First-principles data

| Compound | Symmetry | Case | Functional | Remark | Substitutional energy [eV] |
|---|---|---|---|---|---|
| stannite ZnCu2GeTe4 | - | Sn dopant on a Ge site (Sn_Ge), 1-in-4 replacement | PBEsol+D3(BJ) | doubtful: it includes the strain energy of another functional's geometry | -0.2 |
| Al3B2P4As | Cm | Ge substituting for Al (next to 1 As and 3 P), 1 in 21 | HSE | doubtful: the cell isn't fully relaxed | 2.1 |
| B2 nickel monoaluminide | - | W dopant on a Ni site (W_Ni), 1-in-16 replacement | HSE | - | 2.7 |
| Ga2Au3Pd3 | P-62m, #189 | Ni dopant on a Pd site (Ni_Pd), 1-in-9 replacement | GGA-PBEsol | - | 0.6 |
| Ga2Ca2O5 | Ima2, #46 | Mn dopant on a Ca site (Mn_Ca), 1-in-8 replacement | vdW-DF2 | doubtful: it includes the strain energy of another functional's geometry | 4.2 |
| stannite CZGSe | - | Nb dopant on a Cu site (Nb_Cu), 1-in-8 replacement | GGA-PBEsol | - | 1.3 |
| Mo3Ta5 | C2/m, #12 | Nb dopant on a Ta site (Nb_Ta) (site 3 of 3), 1-in-15 replacement | r²SCAN+SOC | doubtful: it includes the strain energy of another functional's geometry | 0.1 |
| TaRuRh2 | P4/mmm | Ir substituting for Ru, 1 in 8 | r²SCAN+SOC | doubtful: it includes the strain energy of another functional's geometry | -0.8 |
| Ge3Se2Te | P21/m, #11 | As dopant on a Te site (As_Te), 1-in-8 replacement | r²SCAN | doubtful: it includes the strain energy of another functional's geometry | 0.7 |
| Al3Au7La2 | P2/m, #10 | Pb dopant on an Al site (Pb_Al) (next to 2 Al and 6 Au), 1-in-6 replacement | HSE | - | 0.9 |
| Ca3Sb2S4Te2 | R-3m, #166 | P dopant on a S site (P_S) (next to 3 Ca and 3 Sb), 1-in-16 replacement | MACE-MPA-0+D3(BJ) (machine-learned potential) | - | 1.7 |
| hexagonal SnTi3 | - | Bi dopant on a Sn site (Bi_Sn), 1-in-6 replacement | r²SCAN-L | doubtful: it includes the strain energy of another functional's geometry | 0.8 |
| Mg2SnSiN4 | I-42m | Al substituting for Si, 1 in 5 | DFT-LDA | doubtful: it includes the strain energy of another functional's geometry | 1.8 |
| Hf3Cu2Zn3 | P-62m | Cd substituting for Cu, 1 in 6 | HSE | doubtful: it includes the strain energy of another functional's geometry | 0.9 |
| Hg3Se2Te | Cc | Cl substituting for Te, 1 in 6 | GGA-PBEsol | - | -0.3 |
| Zn2SeTe | P3m1, #156 | S dopant on a Te site (S_Te) (site 3 of 4), 1-in-12 replacement | BEEF-vdW | doubtful: it includes the strain energy of another functional's geometry | -0.8 |
| rock salt aluminum nitride | - | Li dopant on an Al site (Li_Al), 1-in-27 replacement | PET-OMat-S (machine-learned potential) | - | 3.7 |
| stibnite antimony(III) sulfide | Pnma, #62 | Re dopant on a Sb site (Re_Sb) (5-fold site), 1-in-16 replacement | r²SCAN | doubtful: it includes the strain energy of another functional's geometry | 1.5 |
| CuMoNb2 | P4/mmm, #123 | W dopant on a Mo site (W_Mo), 1-in-8 replacement | r²SCAN+SOC | doubtful: it includes the strain energy of another functional's geometry | 0.3 |
| PtRu6Nb5 | C2/m, #12 | Ta dopant on a Nb site (Ta_Nb) (site 3 of 3), 1-in-10 replacement | r²SCAN+SOC | doubtful: it includes the strain energy of another functional's geometry | -0.3 |
| Zn7HgSeTe7 | Pm, #6 | Sb dopant on a Te site (Sb_Te) (site 3 of 7), 1-in-14 replacement | GGA-PBEsol | - | 1.1 |
| Al2Ga2SrBa | P4mm, #99 | Ge dopant on a Ga site (Ge_Ga) (site 1 of 2), 1-in-8 replacement | GGA-PBEsol | - | -0.1 |
| Ge3Si | Pmma | C substituting for Ge (site 1 of 3), 1 in 24 | r²SCAN | - | 2.2 |
| PbTe2 | I4/mcm | Br substituting for Te, 1 in 16 | MACE-MPA-0 (machine-learned potential) | - | -0.8 |
| Hg2SSe | I-42d, #122 | Bi dopant on a Se site (Bi_Se), 1-in-10 replacement | r²SCAN+D3(BJ)-ATM+SOC | - | 1.7 |
| β-lead(IV) oxide | - | Mg dopant on a Pb site (Mg_Pb), 1-in-8 replacement | HSE | doubtful: it includes the strain energy of another functional's geometry | 0.6 |
| TiNb2Ta2C5 | R3m, #160 | Hf dopant on a Nb site (Hf_Nb) (site 2 of 2), 1-in-8 replacement | HSE | - | -0.6 |
| Sr3BSbO3 | P63/mmc | Bi substituting for Sb, 1 in 6 | r²SCAN+rVV10 | - | 0.4 |
| Pb4S3Se | Cmmm, #65 | P dopant on a S site (P_S) (site 3 of 3), 1-in-12 replacement | DFT-LDA | - | 1.7 |
| A15 Nb3Ge | Pm-3n | Au substituting for Ge, 1 in 8 | AM05 | doubtful: it includes the strain energy of another functional's geometry | 0.9 |
| C15 Cr2Ta | - | Mn dopant on a Ta site (Mn_Ta), 1-in-8 replacement | DFT-LDA | doubtful: it includes the strain energy of another functional's geometry | 1.4 |
| VTi3Si8 | C2, #5 | Bi dopant on a Si site (Bi_Si) (site 5 of 6), 1-in-24 replacement | GGA-PBEsol | - | 3.2 |